Q: What does ωB97X-D3(BJ) give for an intermediate of the gas-phase ligand exchange Ir(acac)(cod) + SiH(CH3)3 → IrH(cod) + Si(CH3)3(OC(CH3)(CHC(CH3)(O))) (singlet, whose only reacting bonds are the old Ir-O and the new Ir-H; acac: acetylacetonate, cod: 1,5-cyclooctadiene)?
A: The Ir-O distance (bond that the reaction breaks) is 2.07 Å, the Ir-O Mayer bond order (bond that the reaction breaks) is 0.82, the Si-H distance (bond that the reaction breaks) is 2.64 Å, the Si-H Mayer bond order (bond that the reaction breaks) is 0.07, the Ir-H distance (bond that the reaction forms) is 1.57 Å and the Ir-H Mayer bond order (bond that the reaction forms) is 0.87.